PET-MAD-S 1.6 (machine-learned potential) gives orthorhombic SrSnO3 in Pnma (at 2.5 GPa) an enthalpy difference with respect to the Pm$\bar{3}$m structure of -37.44 meV atom⁻¹.